DFT results

Formula; Space group; Theory; Remark; Result
MgCoGe; P4/nmm; DFT (PBEsol); -; bulk modulus 101 GPa
Zr6Co7Al16; Fm-3m; DFT (r2SCAN); -; cell volume per atom 14.9 Å^3/atom
InAl(BO3)2; R-3; DFT (r2SCAN); -; cell volume per atom 9.1 Å^3/atom
Ba3Ti2O6; I4/mmm; DFT (r2SCAN); -; net magnetization 0.00 μB per atom
SrNi2GeAs; I4mm; DFT (PBEsol); -; "G 40 GPa; E 104 GPa"
Ba3FeO5; Pnma; r²SCAN+U; -; "maximum magnetic moment on an individual atom 3.01 Bohr magnetons; spontaneous magnetization 0.00 T; lowest energy among non-FM spin configurations, referenced to FM -3 meV per magnetic atom"
MnZnGe; P4/nmm; DFT (r2SCAN); the magnetic order is undecided; net magnetization 1.09 μB per atom
ilmenite-type CuVO3; R-3; DFT (r2SCAN); -; net magnetization 0.00 μB per atom